DFT results

Crystal & Space group & Functional & Remark & E$_f$ [eV/atom] \\
\hline
rhombohedral CaLuS$_2$ & R$\bar{3}$m & SCAN & doubtful: it includes the strain energy of another functional's geometry & -2.27 \\
trigonal Li$_2$TeI$_6$ & P$\bar{3}$1m & SCAN & doubtful: it includes the strain energy of another functional's geometry & -0.89 \\
TaVIr2O8 & Immm & LDA & doubtful: it includes the strain energy of another functional's geometry & -2.13 \\
211 MAX phase Nb$_2$AlC & - & HSE06 & - & -0.68 \\
YScNi2Al4 & Amm2 & WC & doubtful: it includes the strain energy of another functional's geometry & -0.66 \\
tetragonal VPd$_2$Zn & P4/mmm & mBEEF & - & -0.44 \\
rhombohedral InAl$_3$NSb$_3$ & R3m & LDA & doubtful: it includes the strain energy of another functional's geometry & -0.14 \\
cubic TiOs$_2$Ge & Fm$\bar{3}$m & PBEsol & - & -0.38 \\
BaIr2P2 & I4/mmm & PBEsol & - & -0.90 \\
orthorhombic Cs$_2$Rb$_2$TeHI & Imm2 & rev-vdW-DF2 & - & -1.03 \\
rhombohedral Rb$_3$K$_2$AgBiSb & R3m & mBEEF & - & -0.47 \\
trigonal Sr$_3$Ag$_2$Zn$_2$P$_4$ & P$\bar{3}$m1 & r²SCAN & - & -0.84 \\